LaAgO₂ (P6̄m2, no. 187), (0001) in-plane biaxial strain of -4.5% / DFT-PBE / Fermi-level density of states: 0.017 states/eV per atom / E_strained − E_unstrained: 37.84 meV/atom / average of the two in-plane principal stresses (tension taken as positive): -8.178 GPa